Computed values

Fr2KTlBr6 (space group Fm-3m) / r2SCAN+rVV10 shifted to the HSE06 gap / static refractive index n(0) 1.83 / ε$_{inf}$ 3.36 / real refractive index (589 nm) 1.91 / E$_{onset}$ (direct absorption, α = 1/μm) 2.90 eV / calculated offset of the absorption onset above the band gap 0.31 eV / E$_{onset}$ (direct absorption, α = 10/μm) 3.44 eV
Pa$_{2}$MgBa$_{3}$O$_{9}$ (space group P$\bar{3}$m1) / DFT-HSE06 / calculated E$_{g}$ 5.04 eV